Calculated properties

We ran DFT-r2SCAN on K2Zr2O5 (space group #52) and found that its electronic permittivity by r2SCAN is 3.60.
We ran DFT-r2SCAN on In2Te2S (space group #44) and found that its electronic permittivity by r2SCAN is 7.79.
When K3Nb(O2)4 (space group #121) is calculated with DFT-r2SCAN, the electronic permittivity by r2SCAN is 2.67.
When Zn3Ta2O8 (space group #15) is calculated with DFT-r2SCAN, the electronic permittivity by r2SCAN is 4.15.
When defect chalcopyrite HgIn2Te4 (space group #82) is calculated with DFT-r2SCAN, the electronic permittivity by r2SCAN is 9.45. In experiments on HgIn2Te4 (defect stannite, I-42m), the electronic permittivity is 8.57 (single crystal, in the basal plane, 300 K, infrared reflectivity).
We ran DFT-r2SCAN on ordered In0.75Al0.25P (space group #121) and found that its electronic permittivity by r2SCAN is 8.93.
When GaSiTe (space group #166) is calculated with DFT-r2SCAN, the electronic permittivity by r2SCAN is 9.37.
We ran DFT-r2SCAN on rosiaite (PbSb2O6) and found that its electronic permittivity by r2SCAN is 4.09.
When thulium aluminum garnet (Tm3Al5O12) is calculated with DFT-r2SCAN, the electronic permittivity by r2SCAN is 3.37.
We ran DFT-r2SCAN on YScAl2C2O2 (space group #166) and found that its electronic permittivity by r2SCAN is 7.34.
We ran DFT-r2SCAN on BaMg2Sb2O8 (space group #148) and found that its electronic permittivity by r2SCAN is 3.34.
When Ag2SiO3 (space group #36) is calculated with DFT-r2SCAN, the electronic permittivity by r2SCAN is 4.30.
We ran DFT-r2SCAN on Ca2VN3 (space group C2/c) and found that its electronic permittivity by r2SCAN is 6.32.
We ran DFT-r2SCAN on chalcopyrite ZnGeAs2 (space group I-42d) and found that its electronic permittivity by r2SCAN is 13.52.
We ran DFT-r2SCAN on Ag5BiO4 (space group #14) and found that its electronic permittivity by r2SCAN is 6.94.
When K2Ti4O9 (space group #12) is calculated with DFT-r2SCAN, the electronic permittivity by r2SCAN is 4.11.
We ran DFT-r2SCAN on KSrNb2O6F (space group #71) and found that its electronic permittivity by r2SCAN is 3.64.
When Li2BaSiTe4 (space group #121) is calculated with DFT-r2SCAN, the electronic permittivity by r2SCAN is 5.97.
When Ca2HfO4 (space group C2/m) is calculated with DFT-r2SCAN, the electronic permittivity by r2SCAN is 3.38.
We ran DFT-r2SCAN on SiS2 (space group #14) and found that its electronic permittivity by r2SCAN is 4.49.
We ran DFT-r2SCAN on AgGa5Se4S4 (space group #111) and found that its electronic permittivity by r2SCAN is 6.40.
We ran DFT-r2SCAN on chalcopyrite MgSnAs2 and found that its electronic permittivity by r2SCAN is 9.64.
We ran DFT-r2SCAN on MgHfN2 (space group #166) and found that its electronic permittivity by r2SCAN is 7.18.
We ran DFT-r2SCAN on defect chalcopyrite CdAl2Te4 (space group #82) and found that its electronic permittivity by r2SCAN is 7.16.
We ran DFT-r2SCAN on CdAl4As4S (space group #160) and found that its electronic permittivity by r2SCAN is 7.67.
We ran DFT-r2SCAN on AgAl5Se8 (space group #111) and found that its electronic permittivity by r2SCAN is 5.52.
We ran DFT-r2SCAN on BeGeAsP (space group #9) and found that its electronic permittivity by r2SCAN is 10.36.
We ran DFT-r2SCAN on AgCdAlTe3 (space group I-42d) and found that its electronic permittivity by r2SCAN is 7.57.
When CdGaSbS (space group Pmn21) is calculated with DFT-r2SCAN, the electronic permittivity by r2SCAN is 9.10.
When LaNb7O12 (space group P21/c) is calculated with DFT-r2SCAN, the electronic permittivity by r2SCAN is 9.78.
We ran DFT-r2SCAN on tetragonal SrWO4 and found that its electronic permittivity by r2SCAN is 3.34.
We ran DFT-r2SCAN on PbHfS3 (space group #62) and found that its electronic permittivity by r2SCAN is 8.68.